Computed values

Compound  Space group  Method  Bulk modulus B [GPa]
Rh2MnSb  I4/mmm  r2SCAN  183
YAM (yttrium aluminum monoclinic)  -  r2SCAN  143